Simulation summary

[transition-state theory on rev-vdW-DF2//r²SCAN+rVV10] a-SiO2 with an OH site density of 4.1 sites/nm², reaction [C2H3O2]* + MoO2Br2 → Br* + [C2H3O2]MoO2Br at a full inhibitor layer of acetic acid (bound by AcOH + OH* → C2H3O2* + H2O; 3.4 per nm²), 1.45 nm² surface unit cell, gas-phase pressure of 10 Pa (remark: not checked against measurements; a higher saddle may lie on the way; an unconfirmed saddle; one patch of a glass that a learned potential made; the slab has a lower form; with estimated vibrations): decadic logarithm of the rate coefficient in s⁻¹ for reaction out of the adsorbed state at 400 °C = 0.3
[r²SCAN+rVV10] pristine m-ZrO2(-111) after substitution of S for 1.5 O/nm², 1.33 nm^2 surface supercell: vacuum level shift relative to the unmodified surface, referenced to the electrostatic potential deep in the slab = 0.51 eV
[RPBE] Ge in Fd-3m, stretched along [221], otherwise unconstrained (remark: not checked against measurements): engineering tensile strain at peak stress = 20 %
[PBEsol + a wind-force scattering model] Nb in Im-3m, hop of a single Pt impurity into an adjacent Nb vacancy, hop length 2.86 Å, hop vector (0.5, 0.5, 0.5) in units of the lattice vectors a, b, c (remark: the same calculation in r2SCAN missed its lab check; its sign is often wrong in transition metals): wind effective valence times resistivity, K, with the current parallel to the atomic jump (negative sign for a wind force along the electron flow) = 48 μΩ·cm
[LAK on r²SCAN geometries] a-InGaO (In:Ga = 2:1), O vacancy (charge +1; the missing O was bonded to 2 In and 1 Ga; nearest metals Ga at 1.8 Å, In at 2.2 Å, In at 2.6 Å, In at 3.2 Å and In at 3.4 Å) (remark: not checked against measurements; a learned potential made the glass; it may ionize in a larger cell; this form is never the stable one in HSE06): square root of the second central moment of the full EPR spectrum due to In, Ga and H hyperfine interactions = 93.9 mT, second-moment width √M2 of the full In, Ga and H ESR hyperfine envelope omitting the nucleus with the largest share of M2 = 60.8 mT, spin delocalization (participation ratio, fraction of the ~180-atom cell) = 0.050
[RPBE//rev-vdW-DF2] CHCOH* dissociation into COH* and CH* on Ni(111): activation energy from the adsorbed reactant = 0.99 eV, apparent activation energy relative to the gas-phase reactant = -1.34 eV
[transition-state theory on ωB97M-V//PBE0-D3(BJ)] gas-phase reaction Co(acac)3 + NH3 → Co(NH2)(acac)2 + Hacac, acac: acetylacetonato (remark: not checked against measurements; the saddle lies below the separated products; a ground state's spin is unsure; the products need a change of spin; a lower saddle may have been missed; the barrier from the reactants' complex may be much higher): log10 of the effective first-order rate constant in s⁻¹ for 100 Pa of coreactant at 200 °C = -9.7, log10 of the effective first-order rate constant in s⁻¹ for 100 Pa of coreactant at 300 °C = -7.4, log10 of the effective first-order rate constant in s⁻¹ for 100 Pa of coreactant at 400 °C = -5.8
[r²SCAN + T-matrix and Boltzmann transport] 3C-SiC in F-43m, Al on C's site, charge +3, 2 unpaired electrons, Al relaxed off the site, like an interstitial beside a vacancy, no free-carrier scattering, 1e20 defects/cm³ (remark: this method missed its lab check on dopants that give free carriers; the defect's scattering is probably a little low; leaves out scattering by the defect's spin or reorientation; may not be converged in the phonon mesh): lattice thermal conductivity at 300 K with defect scattering from force-constant changes only = 184 W m⁻¹ K⁻¹
[ωB97M-V//r²SCAN+rVV10] a-HfO2 with an OH site density of 6.7 sites/nm², reaction O-H* + MoO2Cl2 → O-MoO2Cl* + HCl at a full inhibitor layer of trimethoxy(propyl)silane (bound by Si(nPr)(OMe)3 + H* → SiC5H13O2* + CH4O; 2.5 per nm²), less one molecule per cell,, simulation cell cross-section 1.19 nm² (remark: not checked against measurements; one patch of a glass that a learned potential made): energy change of reaction from isolated reactants to adsorbed products = -1.04 eV
[DFT-r2SCAN] a-InGaO (In:Ga = 3:1), 11 non-hydroxyl O atoms (those within 4 Å of the defect) at interstitial H (charge +1; as a hydroxyl; nearest metals Ga at 2.4 Å, In at 2.5 Å, Ga at 2.5 Å, In at 2.5 Å and In at 2.6 Å) (remark: not checked against measurements; a learned potential made the glass; the structure isn't a minimum in HSE06; without the cell's charged background, about 0.2 eV higher per unit of positive charge): mean initial-state O 1s core-level shift (CLS) in binding energy vs. the same atoms without the defect = 0.15 eV
[PBEsol on r²SCAN geometries] amorphous Ta2N with one Ta atom replaced by P, arithmetic mean over sites (remark: not checked against measurements; a learned potential made the glass): formation energy of the substitutional atom, bulk P and Ta references = 0.96 eV
[r²SCAN+rVV10] dicobalt hexacarbonyl tert-butylacetylene adsorbed on bare cubic TaN(100), distorted, molecular adsorption, coverage 0.65 nm⁻² (remark: a lower magnetic state wasn't used; partly dissociated, with a bond stretched by over 18%; the thin slab distorts; the surface is metastable, as it has a lower form): net charge of the adsorbed species by Bader partitioning = -2.93 e, work function change upon adsorption = 0.92 eV
[HISS] AlN, vacant N site (VN), spin magnetic moments of 0 and 1 μB in charge states +3 and +2, respectively: ΔQ (+3/+2) = 2.43 amu^½ Å, largest atomic displacement between the +3 and +2 charge states = 0.24 angstrom
[transition-state theory on r²SCAN+rVV10] CH3/Si(111) at 1 ML coverage (one CH3 on every topmost Si), etch step (*Si)3Si(CH3) + HF(g) + H2O(g) → (*Si)2SiF(CH3) + *SiH + H2O(g) (HF breaking the Si-Si back bond, with H2O as the proton's relay), supercell cross-section 1.15 nm² (remark: this method missed its lab check on barriers): log10 of the rate constant in s⁻¹ for passage from the adsorbed state through the TS at 25 °C = -38.9, log10 of the rate constant in s⁻¹ for passage from the adsorbed state through the TS at 250 °C = -18.2, log10 of the rate constant in s⁻¹ for passage from the adsorbed state through the TS at 600 °C = -7.2
[ωB97M-V/SMD//B3LYP-D4 with no outer waters] [VO2(C4H6O6)(H2O)3]⁺ in aqueous solution, distorted octahedral, singlet, ligand bound by 1 carboxyl O, protonated at alcohol O ×2 and carboxyl O ×2; ligand, in any protonation state: L-tartrate: E_HOMO = -10.786 eV, LUMO energy (may be a diffuse state) = -0.320 eV, solvation free energy (continuum model) = -405.8 kJ mol⁻¹, electric dipole moment with respect to the center of mass = 16.64 D
[DFT-r2SCAN] oxygen vacancy (V_O) close to the interface between amorphous ZrO2 and amorphous Al2O3, interface 2, depth 4.2 Å into a-Al2O3, 3 aluminum neighbors (remark: one site in one model; includes a wider rearrangement of the stack; a lower structure may be missing; the same calculation in HSE06 missed its lab check): defect level (+2/0) above EV of a-ZrO2 = 3.55 eV